DFT results

- isolated system of one neutral chromium atom and one neutral ruthenium atom, lowest electronic state found, head-on collision, by centre-of-mass energy: scalar-relativistic r²SCAN (remark: not checked against measurements) distance of closest approach at 1 eV 1.563 Å, distance of closest approach at 3 eV 1.499 Å, distance of closest approach at 10 eV 1.373 Å, distance of closest approach at 30 eV 1.213 Å, distance of closest approach at 100 eV 0.998 Å, distance of closest approach at 300 eV 0.797 Å
- an isolated pair of neutral Cl and Rh atoms, lowest electronic state found, head-on collision, by centre-of-mass energy: scalar-relativistic MP2 (remark: not checked against measurements) distance of closest approach at 1 eV 1.647 Å, distance of closest approach at 3 eV 1.577 Å, distance of closest approach at 10 eV 1.435 Å, distance of closest approach at 30 eV 1.245 Å, distance of closest approach at 100 eV 1.007 Å, distance of closest approach at 300 eV 0.793 Å
- isolated system of one neutral magnesium atom and one neutral mercury atom, lowest electronic state found, head-on collision, by centre-of-mass energy: scalar-relativistic Hartree-Fock (remark: not checked against measurements) distance of closest approach at 1000 eV 0.561 Å, distance of closest approach at 3000 eV 0.3878 Å
- isolated system of one neutral cobalt atom and one neutral barium atom, lowest electronic state found, head-on collision, by centre-of-mass energy: scalar-relativistic PBE0 (remark: not checked against measurements) distance of closest approach at 1 eV 1.841 Å, distance of closest approach at 3 eV 1.704 Å, distance of closest approach at 10 eV 1.517 Å, distance of closest approach at 30 eV 1.314 Å, distance of closest approach at 100 eV 1.073 Å, distance of closest approach at 300 eV 0.859 Å
- isolated system of one neutral chlorine atom and one neutral thallium atom, lowest electronic state found, head-on collision, by centre-of-mass energy: scalar-relativistic r²SCAN (remark: not checked against measurements; lacks spin-orbit coupling, which matters here) distance of closest approach at 1 eV 1.827 Å, distance of closest approach at 3 eV 1.758 Å, distance of closest approach at 10 eV 1.605 Å, distance of closest approach at 30 eV 1.389 Å, distance of closest approach at 100 eV 1.106 Å
- isolated system of one neutral aluminum atom and one neutral chromium atom, lowest electronic state found, head-on collision, by centre-of-mass energy: scalar-relativistic LDA (remark: not checked against measurements) distance of closest approach at 1000 eV 0.4316 Å, distance of closest approach at 3000 eV 0.2826 Å
- isolated system of one neutral niobium atom and one neutral mercury atom, lowest electronic state found, head-on collision, by centre-of-mass energy: scalar-relativistic MP2 (remark: not checked against measurements) distance of closest approach at 1 eV 2.252 Å, distance of closest approach at 3 eV 2.064 Å, distance of closest approach at 10 eV 1.797 Å, distance of closest approach at 30 eV 1.525 Å, distance of closest approach at 100 eV 1.227 Å, distance of closest approach at 300 eV 0.978 Å
- isolated system of one neutral molybdenum atom and one neutral iridium atom, lowest electronic state found, head-on collision, by centre-of-mass energy: scalar-relativistic MP2 (remark: not checked against measurements) distance of closest approach at 300 eV 0.950 Å, distance of closest approach at 1000 eV 0.722 Å, distance of closest approach at 3000 eV 0.530 Å
- isolated system of one neutral argon atom and one neutral xenon atom, lowest electronic state found, head-on collision, by centre-of-mass energy: scalar-relativistic r²SCAN (remark: this method missed its lab check on noble gases' repulsion below 80 eV) distance of closest approach at 1000 eV 0.601 Å, distance of closest approach at 3000 eV 0.4065 Å
- an isolated pair of neutral Br and Pb atoms, lowest electronic state found, head-on collision, by centre-of-mass energy: scalar-relativistic LDA (remark: not checked against measurements) distance of closest approach at 300 eV 0.961 Å, distance of closest approach at 1000 eV 0.713 Å, distance of closest approach at 3000 eV 0.519 Å
- isolated system of one neutral scandium atom and one neutral chromium atom, lowest electronic state found, head-on collision, by centre-of-mass energy: scalar-relativistic ωB97M-V (remark: not checked against measurements) distance of closest approach at 1000 eV 0.4945 Å, distance of closest approach at 3000 eV 0.3309 Å
- an isolated pair of neutral Si and I atoms, lowest electronic state found, head-on collision, by centre-of-mass energy: scalar-relativistic MP2 (remark: not checked against measurements) distance of closest approach at 1 eV 1.864 Å, distance of closest approach at 3 eV 1.787 Å, distance of closest approach at 10 eV 1.622 Å, distance of closest approach at 30 eV 1.392 Å, distance of closest approach at 100 eV 1.076 Å, distance of closest approach at 300 eV 0.809 Å
- an isolated pair of neutral Sn and Te atoms, lowest electronic state found, head-on collision, by centre-of-mass energy: scalar-relativistic r²SCAN (remark: not checked against measurements) distance of closest approach at 1 eV 1.977 Å, distance of closest approach at 3 eV 1.909 Å, distance of closest approach at 10 eV 1.755 Å, distance of closest approach at 30 eV 1.534 Å, distance of closest approach at 100 eV 1.250 Å, distance of closest approach at 300 eV 1.001 Å
- isolated system of one neutral barium atom and one neutral platinum atom, lowest electronic state found, head-on collision, by centre-of-mass energy: scalar-relativistic r²SCAN (remark: not checked against measurements) distance of closest approach at 300 eV 1.025 Å, distance of closest approach at 1000 eV 0.774 Å, distance of closest approach at 3000 eV 0.571 Å
- isolated system of one neutral lithium atom and one neutral cobalt atom, lowest electronic state found, head-on collision, by centre-of-mass energy: scalar-relativistic PBE0 (remark: not checked against measurements) distance of closest approach at 1000 eV 0.2599 Å, distance of closest approach at 3000 eV 0.1511 Å
- isolated system of one neutral hafnium atom and one neutral gold atom, lowest electronic state found, head-on collision, by centre-of-mass energy: scalar-relativistic Hartree-Fock (remark: not checked against measurements) distance of closest approach at 300 eV 1.000 Å, distance of closest approach at 1000 eV 0.767 Å, distance of closest approach at 3000 eV 0.582 Å